Calculated properties

formula & symmetry & case & method & remark & result \\
\hline
monoclinic HfO2 & P21/c & P on Hf's site, charge 0, spin 1/2, about C1 symmetry, nucleus: O with 1 P at 1.57 Å and 2 Hf at 2.22 to 2.26 Å, 1.57 Å from the atom with the most spin & r2SCAN on HSE06 geometries & this charge is never the stable one & ¹⁷O quadrupole coupling constant -5.55 MHz; Voronoi spin population of the atom 0.088 electrons \\
alpha-Al2O3 & R-3c & Mg on Al's site, charge +1, spin 1, about C1 symmetry, nucleus: O with 4 Al at 1.88 to 2.04 Å, 6.87 Å from the atom with the most spin & r2SCAN on HSE06 geometries & - & ¹⁷O quadrupole coupling constant -1.45 MHz; Voronoi spin population of the atom 0.193 electrons \\
alpha-quartz SiO$_{2}$ & - & iron in an interstitial position, charge +2, spin 2, about C1 symmetry, nucleus: O with 2 Si at 1.66 to 1.67 Å and 1 Fe at 2.25 Å, 2.25 Å from the atom with the most spin & r2SCAN on HSE06 geometries & the sign means little, as η is near 1 & ¹⁷O quadrupole coupling constant -4.35 MHz \\